r2SCAN+rVV10 gives monoclinic (P21/c) HfO2 with N on 1.56% of the anion sites and H on 1.56% of the anion sites (stress-free, Hf32O62NH cell) a monoclinic angle β of 99.4 deg and a volume/cation of 34.28 Å^3.